First-principles data

Nb4Pt5Ge5 (P1), neutral Ge vacancy (4-fold site), 28-atom cell by DFT-HSE06 -> computed maximum bandgap in the neighbourhood of the Fermi energy 0.626 eV, computed occupied-unoccupied gap 0.000 eV
SnCuHf (#139), Pb substitutional on Sn, 1 in every 10 substituted by DFT-PBEsol -> density of states N(E) averaged over approximately E_F ± 0.4 eV 0.376 states/eV per atom